Simulation summary

We ran DFT-LDA on Hg1 Te6 Zn5 (space group No. 8) (ε$_{biax}$ = -3% in the (100) plane) and found that its mean electron effective mass is 0.07 m_e. When L12 Pt$_3$Sn (space group No. 221) (at 5 gigapascals) is calculated with r²SCAN, the lowest optical phonon at the zone centre (negative if imaginary) is 94.13 cm⁻¹. We ran PET-OMat-S (machine-learned potential) on Ni3 O6 W1 (space group No. 146) and found that its elastic constant C44 is 74.89 GPa, its Poisson's ratio (Hill average) is 0.296, its longitudinal speed of sound in a polycrystal is 6.112 km/s, its transverse speed of sound in a polycrystal is 3.292 km/s and its elastic Debye temperature is 496.5 K. We ran GGA-PBEsol on Cd3STe2 (space group P3m1) and found that its elastic constant C44 is 12.37 GPa, its Poisson's ratio (Hill average) is 0.355, its longitudinal speed of sound in a polycrystal is 3.416 km/s, its transverse speed of sound in a polycrystal is 1.618 km/s and its elastic Debye temperature is 172.7 K. When ordered CoGe$_{0.25}$Si$_{0.75}$ (space group No. 4) (fixed Pt$_4$GeSi$_3$ cell) is calculated with r²SCAN, the mean distance to the nearest neighbour is 2.370 Å and the mean distance from the Co site to its 10 nearest neighbours is 2.722 Å. When Cd2 Ni1 O6 W1 (space group No. 148) is calculated with r²SCAN, the net magnetic moment is 0.00 μB/atom. When Co1 Mn1 Ni6 (space group No. 123) is calculated with r²SCAN, the density of states within about 0.2 eV of the Fermi level is 0.872 states/eV per atom, the spin polarisation near the Fermi level is -63.68 % and the largest spin moment on one atom is 3.625 μB. When Cd1 Mg1 Mn2 O4 (space group No. 6) is calculated with MACE-MPA-0 (machine-learned potential), the volume is 14.3 Å³/atom.